1. Ga dangling bond with N_3 back-bonding and an added Br, near the SiO₂/GaN interface on the polar faces, 0.7 Å into the GaN from interface 1, the Ga face, (0001), of GaN against SiO2: HISS (remark: one site in one model; a metastable level in HSE06; a lower structure may be missing; the passivant also bonds to other atoms; the passivant doesn't stay bonded at the defect; the defect moves or rebonds away from this site; a nearby site is lower; a lower state of another sort isn't counted; the same calculation in HSE06 missed its lab check) Et − Ev (+1/0), GaN 0.84 eV